DFT results

C2H6Zn in P21/c | rVV10 | formation energy: -0.10 eV per atom